* Ir(CH2CHCH2)(CH2CCH2)* → Ir(CH2CHCH2)* + CH2CCH2* on Ir(211): rev-vdW-DF2 breaking Ir-C bond distance at the TS 3.09 Å, magnitude of the imaginary frequency at the transition state in the rigid-slab approximation 218 1/cm, q_ads(TS), net Bader charge -0.29 e, ZPE correction to Ea,fwd -0.03 eV